crystal & system & method & remark & result \\
\hline
W substituting for Ni at the Σ9 (221)[1-10] symmetric tilt grain boundary in CsCl-type NiAl & one solute atom per 0.74 nm² & RPBE & not checked against measurements & segregation energy at the most stable site, relative to a substitutional site in bulk NiAl (negative = favorable segregation) -0.64 eV \\
substitutional Ti on the Ni sublattice at the NiAl(110)/bcc Ta(110) coincidence interface & area per solute 0.70 nm², surface cell ratio 2:3, relative rotation 0°, residual Ta strain 0.1% / 0.1% & RPBE & not checked against measurements; an idealized interface, with no sites tried inside the Ta & segregation energy at the most stable site, relative to a substitutional site in bulk NiAl (negative = favorable segregation) -0.82 eV \\
substitutional Cu on the Ni site at the NiAl(110)/Ru(0001) coincidence interface & substitution at the Ni site under greatest compression, one solute per 0.93 nm², 8:15 surface-cell ratio, relative rotation 30°, Ru under -0.2% and -2.2% strain & r2SCAN meta-GGA & not checked against measurements; an idealized interface, with no sites tried inside the Ru & energy of the segregated solute minus that of the solute on a substitutional site in bulk NiAl 0.01 eV \\
Ti substituting for Al at the NiAl(110)/Ta-terminated WC-type TaN(0001) coincidence interface & one solute per 1.51 nm² of interface, lattice-matched at 13:20 surface cells with a 16.1° twist, mismatch strain of 1.5% and -0.6% taken up by TaN & RPBE & not checked against measurements; an idealized interface, with no sites tried inside the TaN & segregation energy at the most stable site, relative to a substitutional site in bulk NiAl (negative = favorable segregation) -0.15 eV \\